First-principles data

crystal & space group & method & result \\
\hline
orthorhombic HfTi$_{3}$N$_{2}$ (hafnium titanium nitride) & Amm2, #38 & r2SCAN with spin-orbit coupling & average spin splitting at the Fermi level (r2SCAN) 21 meV \\
orthorhombic AgCu$_{2}$PS$_{4}$ & Pmn2$_{1}$, #31 & r2SCAN & clamped-ion permittivity ε$_{∞}$ computed with the r2SCAN functional 7.81 \\